C₂H₂* → CHC* + H* on Rh(111) precovered with 4.0 CH₃C/nm², 1.01 nm² cell
functional: r2SCAN+rVV10//rev-vdW-DF2
remark: the same calculation in rev-vdW-DF2 missed its lab check on clean surfaces' barriers; the slab's lower magnetic state isn't used
activation barrier from the adsorbed reactant: 0.97 eV
reverse activation barrier from the separately adsorbed products: 0.76 eV
energy of the transition state less that on the clean surface, both relative to the gas: 0.19 eV

zinc-blende AsB, boron-site lanthanum (La_B)
functional: DFT-r2SCAN
Bader charge of the La atom (defect charge +1): 1.44 e
Bader charge of the La atom (defect charge 0): 1.42 e

intermetallic AuAl₂ (space group Fm-3m), Clᵢ migration, under 1 bar of Cl2, as if the solution stayed dilute and no compound formed
functional: RPBE + harmonic transition-state theory on rescaled r2SCAN geometries and vibrations
remark: not checked against measurements; the barrier differs much at the rougher settings that chose the path; reaching this path from the most stable site may cost more
log10 of the permeability in atoms/(m s) (100 °C): -18.4
log10 of the permeability in atoms/(m s) (400 °C): -2.2
log10 of the permeability in atoms/(m s) (800 °C): 5.3

the gas-phase ion-pair formation e⁻ + TaO(OH) → Ta(OH)⁺ + O⁻ + e⁻
functional: B2GP-PLYP-D3(BJ)//ωB97X-D3(BJ)
remark: not checked against measurements; a ground state's spin is unsure
thermochemical threshold energy at 0 K: 13.72 eV

silanol-terminated SiO₂ (α-cristobalite, (101) face) with 4.9 single ≡Si–OH sites per nm², C atom (in C12H34HfN4; bonded to 3 H and C; one of 4 alike) of reacted Hf(NEtMe)4 (turned into C12H34HfN4 (with H2 from the slab, on O)), coverage 0.61 per nm²
functional: r2SCAN+rVV10
remark: other products may be lower
bond length C-H: 1.09 Å
bond length C-C: 1.53 Å
height above the adsorbate-free surface's top heavy atom: 4.3 Å

isolated neutral Co–Co diatomic system, lowest electronic state found, relative to the separate atoms
functional: scalar-relativistic LDA
remark: not checked against measurements
interaction energy (0.25 Å apart): 7803.5 eV
interaction energy (0.3 Å apart): 5034.4 eV
interaction energy (0.35 Å apart): 3426.6 eV
interaction energy (0.4 Å apart): 2410.5 eV
interaction energy (0.45 Å apart): 1650.0 eV
interaction energy (0.5 Å apart): 1146.0 eV

4H-CSi (space group P6₃mc), silicon-site osmium (Os_Si), on the quasi-cubic site of Si, net spin 2 μB at charge +2 and 1 μB at charge +1
functional: DFT-HSE06
remark: such energies were too low in their lab check
vertical emission energy if radiative (electron capture at charge +2): 2.56 eV
vertical photoionization energy (electron release from charge +1): 3.07 eV
vertical emission energy if radiative (hole capture at charge +1): 0.07 eV
vertical photoionization energy (hole release from charge +2): 0.58 eV

suspended 7-cation-layer-thick membrane cut parallel to the (100) plane of polar orthorhombic HfO₂ (Pmn2_1), indexed on a 3.4 × 5.1 × 3.8 Å cell, bare
functional: one-shot HSE06 on r2SCAN+rVV10 orbitals and geometries
remark: not checked against measurements; it may have no barrier to the lower form; only metastable; the k-mesh can miss a band edge
electron affinity (from the bulk band edge, mean of both faces): 0.97 eV

porous organosilica glass (SiCOH) with Me/Si = 2/3 (simulation cell: Si₂₇C₁₈O₄₅H₅₄), one Cl2 molecule, at one cell's bottleneck, centred 3.03 Å from the nearest atom of the undisturbed glass, closest contact Cl to H 2.64 Å
functional: r2SCAN+rVV10
remark: not checked against measurements; the glass is a bond-switching model; for the intact gas, which may also react with the glass; a lower path may be missing
barrier to permeation (highest point of the easiest path through the glass, relative to the free gas): -0.31 eV
barrier to diffusion (highest point of the easiest path through the glass, relative to the lowest site): 0.12 eV
zero-point correction to the barrier to permeation: 0.01 eV

CuInP2S6-type monolayer of CuInP2Se6, uniform polarization reversal at fixed lattice, starting with the dipole pointing up, s is the path length over all atoms
functional: r2SCAN+rVV10
remark: not checked against measurements
energy relative to the start at s = 0.28 Å: 20.6 meV per 10-atom cell
energy relative to the start at s = 0.55 Å: 57.6 meV per 10-atom cell
energy relative to the start at s = 0.83 Å: 89.9 meV per 10-atom cell
energy relative to the start at s = 1.09 Å: 109.3 meV per 10-atom cell
energy relative to the start at s = 1.38 Å: 115.2 meV per 10-atom cell

aqueous-phase oxidation of the germanium–silicon bond in Ge(SiH₃)(OH)₂-SiH₃ (a model cluster for SiGe) using H₂O₂ as the oxidant along with HF, 3 further explicit waters, etchant at 1 mol/L, its parts already together, multistep oxidation
functional: ωB97M-V/SMD//B3LYP-D4
remark: this method missed its lab check
electronic energy of the third intermediate relative to the separated reactants (with the bond broken and nothing in its place): -57.5 kJ/mol
electronic energy of the fourth intermediate relative to the separated reactants (with the bond broken and nothing in its place): -56.4 kJ/mol
electronic energy of the fifth transition state relative to the separated reactants (Ge-O forms and O-O breaks): -6.3 kJ/mol
electronic energy of the product complex relative to the separated reactants: -503.1 kJ/mol

Ge, copper on a lattice site (Cu_Ge), charge -3
functional: DFT-PBEsol
remark: from a small supercell, whose images affect the defect strongly
distance from Cu to Ge (the 4 nearest Ge): 2.28 Å

OH⁻ attack on a Si(OH)₃-OSi(OH)₃ cluster representing SiO₂ with Si–O bond rupture in aqueous medium, 3 further explicit waters, etchant at 1 mol/L, associative path
functional: PBE0-D3(BJ)/SMD//B3LYP-D4
remark: this method missed its lab check; the change with temperature is unreliable
log10 of the Eyring rate per bond in s⁻¹ (80 °C, 1 mol/L of etchant): 5.1

amorphous Si₄₄O₆₆ cell representing SiOₓ at x = 1.5, reaction Si-O + HF → Si-F + H-O of one molecule with one Si-O bond, at one 1.65 Å bond picked for a low transition state, with the attacked Si bonded to 3 O and 1 Si, and the leaving O to 2 Si at an angle of 136° to the bond, with the molecule beside it, before it reacts
functional: r2SCAN+rVV10
remark: the glass is a bond-switching model
Bader charge of the attacked Si: 2.22 e
Bader charge of the leaving O: -1.63 e
Bader charge of the molecule's F: -0.80 e
Bader charge of the transferred H: 0.76 e

neutral Ni atom interacting with a neutral Cu atom in vacuum, lowest electronic state found, spin-unrestricted
functional: scalar-relativistic r2SCAN
expectation value of S² (1.2 Å apart): 0.76
expectation value of S² (1.3 Å apart): 0.76
expectation value of S² (1.4 Å apart): 0.76
expectation value of S² (1.5 Å apart): 0.75
expectation value of S² (1.6 Å apart): 0.76
expectation value of S² (1.8 Å apart): 0.76

an isolated pair of neutral Rb and Os atoms, lowest electronic state found, relative to the separate atoms
functional: scalar-relativistic PBE0
remark: not checked against measurements; lacks spin-orbit coupling, which matters here
interaction energy (1.1 Å apart): 143.7 eV
interaction energy (1.2 Å apart): 91.42 eV
interaction energy (1.3 Å apart): 58.66 eV
interaction energy (1.4 Å apart): 37.76 eV
interaction energy (1.5 Å apart): 24.08 eV
interaction energy (1.6 Å apart): 15.02 eV